DFT results

We ran HSE06 on r²SCAN geometries on an O atom (neighbours In at 2.09 Å (which has 5 O), In at 2.09 Å (5 O), In at 2.15 Å (6 O); 2.42 Å from the defect) at an O vacancy (charge +2; the missing O was bonded to 3 In and 1 Ga; nearest metals Ga at 2.0 Å, In at 2.3 Å, In at 2.5 Å, In at 2.7 Å and In at 3.3 Å) in non-crystalline In-Ga oxide of metal composition In:Ga = 1:1 (remark: such values missed their lab check; a learned potential made the glass) and found that its ¹⁷O quadrupole coupling C_Q (eQV_zz/h) is 5.73 MHz and its quadrupole asymmetry parameter η is 0.40.
We ran DFT-r2SCAN on an O atom (bonded to 3 In and 1 Ga; to 2 In and 1 Ga without the defect; 2.65 Å from the defect) at interstitial H (charge -1; as H on metal; nearest metals Ga at 1.6 Å, In at 2.7 Å, Ga at 2.7 Å, Ga at 2.9 Å and Zn at 2.9 Å) in amorphous InGaZnO4 of low density (5.24 g/cm³) (remark: such values missed their lab check; a learned potential made the glass; usually not the lowest form at this charge) and found that its ¹⁷O quadrupole coupling C_Q (eQV_zz/h) is 2.72 MHz and its quadrupole asymmetry parameter η is 0.88.
We ran DFT-r2SCAN on an O atom (bonded to 3 In and 1 Zn at 2.00 to 2.32 Å) in amorphous In-Ga-Zn oxide (In:Ga:Zn = 2:1:1) (defect-free, quenched sample 6) (remark: such values missed their lab check; a learned potential made the glass) and found that its ¹⁷O quadrupole coupling C_Q (eQV_zz/h) is -3.07 MHz and its quadrupole asymmetry parameter η is 0.36.
When an O atom (bonded to 4 In at 2.15 to 2.23 Å) in amorphous 10:1:1 indium-gallium-zinc oxide (no defects, quench #1) is calculated with DFT-r2SCAN (remark: such values missed their lab check; a learned potential made the glass; the sign means little, as η is near 1), the ¹⁷O quadrupole coupling C_Q (eQV_zz/h) is -1.80 MHz and the quadrupole asymmetry parameter η is 0.93.
When an O atom (bonded to 2 In, 1 Ga and 1 Zn at 1.83 to 2.35 Å) in amorphous 1:1:4 indium-gallium-zinc oxide (no defects, quench #2) is calculated with r²SCAN with semicore states (remark: such values missed their lab check; a learned potential made the glass), the ¹⁷O quadrupole coupling C_Q (eQV_zz/h) is -2.58 MHz.
When an O atom (bonded to 1 In and 2 Ga; 3.99 Å from the defect) at interstitial H (charge -1; as a hydroxyl; nearest metals Ga at 2.3 Å, In at 2.5 Å, Ga at 2.6 Å, In at 2.8 Å and Ga at 2.9 Å) in amorphous 1:2:1 indium-gallium-zinc oxide is calculated with LAK on r²SCAN geometries (remark: such values missed their lab check; a learned potential made the glass; it may ionize in a larger cell; metals trap two of the electrons, and in HSE06 such forms are almost never as stable as charge +1; includes a lasting rearrangement of the glass), the ¹⁷O quadrupole coupling C_Q (eQV_zz/h) is 3.86 MHz.
When an O atom (neighbours Ga at 1.80 Å (which has 4 O), Ga at 1.82 Å (4 O), Ga at 2.34 Å (4 O); 3.01 Å from the defect) at an O vacancy (charge 0; the missing O was bonded to 3 Ga; nearest metals Ga at 1.1 Å, Ga at 1.7 Å, Ga at 2.6 Å, Ga at 3.1 Å and Ga at 3.5 Å) in Ga2O3 with an amorphous structure is calculated with LAK on r²SCAN geometries (remark: such values missed their lab check; a learned potential made the glass), the ¹⁷O quadrupole coupling C_Q (eQV_zz/h) is 5.19 MHz and the quadrupole asymmetry parameter η is 0.73.
When an O atom (bonded to 4 In; 3.36 Å from the defect) at an O vacancy holding one H (charge -1; as H on metal; the missing O was bonded to 3 In and 1 Zn; nearest metals Ga at 1.7 Å, In at 1.7 Å, In at 2.5 Å, In at 2.9 Å and Zn at 3.2 Å) in amorphous In-Ga-Zn oxide (In:Ga:Zn = 4:1:1) is calculated with DFT-r2SCAN (remark: such values missed their lab check; a learned potential made the glass; metals trap two of the electrons, and in HSE06 such forms are almost never as stable as charge +1), the ¹⁷O quadrupole coupling C_Q (eQV_zz/h) is -2.12 MHz and the quadrupole asymmetry parameter η is 0.28.
We ran DFT-r2SCAN on an O atom (bonded to 2 Ga and 2 Zn; to 2 Ga and 1 Zn without the defect; 2.82 Å from the defect) at an O vacancy (charge +2; the missing O was bonded to 2 Ga and 2 Zn; nearest metals Ga at 1.8 Å, Zn at 2.3 Å, Zn at 2.6 Å, Ga at 2.6 Å and Zn at 3.0 Å) in non-crystalline Ga-Zn oxide of metal composition Ga:Zn = 2:1 (remark: such values missed their lab check; a learned potential made the glass; includes a lasting rearrangement of the glass) and found that its ¹⁷O quadrupole coupling C_Q (eQV_zz/h) is -2.91 MHz and its quadrupole asymmetry parameter η is 0.67.
We ran HSE06 on r²SCAN geometries on an O atom (bonded to 1 In, 1 Ga and 1 Zn; 2.44 Å from the defect) at an O vacancy (charge +2; the missing O was bonded to 2 In, 1 Ga and 1 Zn; nearest metals Zn at 2.1 Å, In at 2.4 Å, Ga at 2.5 Å, In at 2.7 Å and Zn at 3.3 Å) in amorphous 3:1:1 indium-gallium-zinc oxide (remark: such values missed their lab check; a learned potential made the glass; includes a lasting rearrangement of the glass) and found that its ¹⁷O quadrupole coupling C_Q (eQV_zz/h) is 4.91 MHz.
When an O atom (bonded to 3 In and 1 Zn at 2.07 to 2.18 Å) in amorphous In-Ga-Zn oxide (In:Ga:Zn = 5:1:3) (defect-free, quenched sample 4) is calculated with LAK on r²SCAN geometries (remark: such values missed their lab check; a learned potential made the glass; the sign means little, as η is near 1), the ¹⁷O quadrupole coupling C_Q (eQV_zz/h) is -2.03 MHz.
We ran DFT-r2SCAN on an O atom (bonded to 1 In, 1 Ga and 2 Zn; 2.56 Å from the defect) at an O vacancy (charge +2; the missing O was bonded to 2 In, 1 Ga and 1 Zn; nearest metals Ga at 2.1 Å, Zn at 2.4 Å, In at 2.4 Å, In at 2.6 Å and Ga at 3.2 Å) in amorphous 2:1:2 indium-gallium-zinc oxide (remark: such values missed their lab check; a learned potential made the glass) and found that its ¹⁷O quadrupole coupling C_Q (eQV_zz/h) is 1.45 MHz and its quadrupole asymmetry parameter η is 0.78.
When an O atom (bonded to 1 In and 3 Zn; to 2 In and 2 Zn without the defect; 1.89 Å from the defect) at an O vacancy holding one H (charge -1; as H on metal; the missing O was bonded to 2 In and 2 Zn; nearest metals Zn at 1.9 Å, Zn at 2.0 Å, In at 2.2 Å, In at 2.4 Å and Zn at 3.3 Å) in amorphous In-Zn oxide (In:Zn = 1:2) is calculated with HSE06 on r²SCAN geometries (remark: such values missed their lab check; a learned potential made the glass; it may ionize in a larger cell; metals trap two of the electrons, and in HSE06 such forms are almost never as stable as charge +1; the sign means little, as η is near 1), the ¹⁷O quadrupole coupling C_Q (eQV_zz/h) is 3.55 MHz.
When an O atom (bonded to 1 In, 1 Ga and 1 Zn; 2.75 Å from the defect) at an O vacancy (charge +2; the missing O was bonded to 2 In, 1 Ga and 1 Zn; nearest metals Zn at 2.0 Å, In at 2.3 Å, In at 2.4 Å, Ga at 2.5 Å and Ga at 2.7 Å) in amorphous 4:2:3 indium-gallium-zinc oxide is calculated with HSE06 on r²SCAN geometries (remark: such values missed their lab check; a learned potential made the glass), the ¹⁷O quadrupole coupling C_Q (eQV_zz/h) is 4.99 MHz.
We ran DFT-r2SCAN on an O atom (bonded to 2 In and 2 Ga; 3.33 Å from the defect) at interstitial H (charge -1; as a hydroxyl; nearest metals Ga at 2.3 Å, Zn at 2.5 Å, Ga at 2.6 Å, In at 2.8 Å and In at 2.8 Å) in amorphous 3:2:1 indium-gallium-zinc oxide (remark: such values missed their lab check; a learned potential made the glass; metals trap two of the electrons, and in HSE06 such forms are almost never as stable as charge +1; includes a lasting rearrangement of the glass) and found that its ¹⁷O quadrupole coupling C_Q (eQV_zz/h) is -2.53 MHz and its quadrupole asymmetry parameter η is 0.54.
When an O atom (bonded to 2 In and 2 Zn; 3.76 Å from the defect) at an O vacancy (charge +2; the missing O was bonded to 2 In and 2 Zn; nearest metals Zn at 2.1 Å, In at 2.3 Å, In at 2.5 Å, Zn at 3.0 Å and Zn at 3.1 Å) in non-crystalline In-Zn oxide of metal composition In:Zn = 1:1 is calculated with DFT-r2SCAN (remark: such values missed their lab check; a learned potential made the glass), the ¹⁷O quadrupole coupling C_Q (eQV_zz/h) is -2.37 MHz and the quadrupole asymmetry parameter η is 0.88.